Simulation summary

Crystal & Case & Functional & Remark & Effective correlation energy U (charge +1) [eV] & Effective correlation energy U (charge 0) [eV] & Effective correlation energy U (charge -1) [eV] \\
\hline
interstitial C near the interface of SiO2 on 4H-SiC(1-100) & 1.1 Å into the amorphous SiO2 from interface 1, bonded to 1 C + 1 O at charge +2, bonded to 1 O at charge -2 & HISS & one site in one model; includes a wider rearrangement of the stack; its rebonding leaves an atom further out short of a bond; the same calculation in HSE06 missed its lab check & 2.04 & 1.11 & 0.84 \\